Computed values

Within r2SCAN+rVV10, a Cl atom (in AlCl2; bonded to Al; one of 2 alike) of the adsorbed product of the step O-H* + AlCl3 → O-AlCl2* + HCl on hydroxylated wurtzite ZnO(101̄0) with 3.0 on-top OH, 3.0 μ-OH and 3.0 H₂O per square nanometre (adsorption density 0.75 nm⁻²) (remark: the product may have lower forms) is found to have a bonded Cl–Al distance of 2.14 Å and a vertical distance above the highest heavy atom of the adsorbate-free surface of 1.2 Å.